Computed values

r2SCAN run on amorphous phase of In-Ga-Zn-O with 3:1:1 cation stoichiometry, In atom (bonded to 5 O; 2.91 Å from the defect) at interstitial H (charge +1; as a hydroxyl; nearest metals In at 2.6 Å, Ga at 2.7 Å, In at 2.7 Å, In at 2.9 Å and In at 3.0 Å) (remark: such values missed their lab check, which had only other elements; a learned potential made the glass) finished: ¹¹⁵In NMR quadrupolar coupling parameter C_Q = -189 MHz, η (EFG) = 0.70
HSE06 on r²SCAN geometries run on a-InGaO (In:Ga = 3:1), In atom (bonded to 6 O at 2.12 to 2.19 Å), quenched structure 8, no defects (remark: such values missed their lab check, which had only other elements; a learned potential made the glass; the sign means little, as η is near 1) finished: ¹¹⁵In NMR quadrupolar coupling parameter C_Q = 90 MHz
r2SCAN run on amorphous phase of In-Ga-Zn-O with 3:1:2 cation stoichiometry, In atom (bonded to 6 O; 3.30 Å from the defect) at interstitial H (charge +1; as a hydroxyl; nearest metals Zn at 2.3 Å, Zn at 2.5 Å, Zn at 2.8 Å, Ga at 3.1 Å and Zn at 3.1 Å) (remark: such values missed their lab check, which had only other elements; a learned potential made the glass; the sign means little, as η is near 1) finished: ¹¹⁵In NMR quadrupolar coupling parameter C_Q = 62 MHz, η (EFG) = 0.94
r2SCAN run on amorphous In-Ga-Zn oxide (In:Ga:Zn = 4:1:1), In atom (bonded to 5 O; 3.90 Å from the defect) at an O vacancy with one H 2.9 Å away (charge -1; as H on metal; the missing O was bonded to 3 In and 1 Zn; the metals nearest to the vacant site are In at 1.9 Å, In at 2.1 Å, Zn at 2.2 Å, In at 2.2 Å and In at 3.6 Å) (remark: such values missed their lab check, which had only other elements; a learned potential made the glass; it may ionize in a larger cell; metals trap two of the electrons, and in HSE06 such forms are almost never as stable as charge +1) finished: ¹¹⁵In NMR quadrupolar coupling parameter C_Q = -219 MHz, η (EFG) = 0.62